crystal; space group; functional; volume [Å^3/atom]
orthorhombic NiTiMoO6; Pna2_1; r²SCAN+U; 10.7
rhombohedral Bi2GeSe4; R-3m; r²SCAN+D4; 27.4